Calculated properties

| crystal | symmetry | theory | mean bond length at the Si site for 2-fold coordination [angstrom] |
|---|---|---|---|
| SiSTe | P21/c | r²SCAN+D3(BJ) | 2.142 |